Crystal  System  Method  Remark  In 3d XPS binding energy shift vs. the mean over In atoms in the defect-free film [eV]
amorphous InGaZnO4 (cooled at 270 K/ps)  In atom (with a share of the trapped electrons; neighbours O at 2.05, 2.13, 2.26 and 2.32 Å; nearest metal In at 2.76 Å; 2.5 Å from the defect) at interstitial H (charge -1; as a hydroxyl; nearest metals In at 2.5 Å, In at 2.5 Å, In at 2.8 Å, Zn at 2.8 Å and In at 3.0 Å)  HSE06 ΔSCF on r²SCAN geometries  not checked against measurements; a learned potential made the glass; metals trap two of the electrons, and in HSE06 such forms are almost never as stable as charge +1; without the cell's charged background, about 0.2 eV higher per unit of positive charge  -0.45